DFT results

Within HSE06 ΔSCF on r2SCAN+rVV10 geometries, a surface Ge atom (bonded to 3 Ge, and to O of the adsorbate; 0.7 Å below the adsorbate-free surface's top heavy atom) beside intact adsorbed EtCOOH on clean (100) surface of germanium with p(2×2) ordering of buckled dimers (adsorption density 0.78 nm⁻²) (remark: a 3p hole stands in for the 3d one) is found to have a Ge 3d5/2 binding energy (referenced to the vacuum level of the adsorbate-free surface, calibrated to one measured line) of 34.41 eV and a Ge 3d5/2 chemical shift referenced to the substrate's own Ge 3d5/2 line of 0.59 eV.
Within r2SCAN ΔSCF on r2SCAN+rVV10 geometries, a surface Ge atom (bonded to H, Si and Ge, and to Si of the adsorbate; 1.5 Å below the adsorbate-free surface's top heavy atom) beside reacted SiH2I2 (split into H2ISi (on Ge) and I (on Si)) on Si0.5Ge0.5(100) with all dimers as OH–Si–Ge–H, alternating in orientation along the row (adsorption density 0.82 nm⁻²) (remark: its lab check passed, but had no case like this; one random arrangement of the alloy; a 3p hole stands in for the 3d one; other products may be lower) is found to have a Ge 3d5/2 binding energy (referenced to the vacuum level of the adsorbate-free surface, calibrated to one measured line) of 33.60 eV, a Ge 3d5/2 chemical shift referenced to the substrate's own Ge 3d5/2 line of 0.29 eV, an initial-state contribution to the Ge 3d5/2 core-level shift relative to the substrate peak of 0.10 eV and a Ge 3d5/2 final-state shift vs. the substrate line of 0.19 eV.
Within PBEsol ΔSCF on r2SCAN+rVV10 geometries, a Ge atom (in GeI2; bonded to 2 I, and to 2 O of the surface) of the adsorbed product of the step O-H* + O-GeI3* → (O)2GeI2* + HI (earlier: GeI4 binds at O-H and loses I as HI) on am-SiO2 with a surface OH concentration of 4.1 per nm² (adsorption density 0.69 nm⁻²) (remark: its lab check passed, but had no case like this; one small patch, and a learned potential made the glass; the surface is metastable, as it has a lower form; a 3p hole stands in for the 3d one; the product may have lower forms) is found to have a Ge 3d5/2 binding energy (referenced to the vacuum level of the adsorbate-free surface, calibrated to one measured line) of 38.12 eV.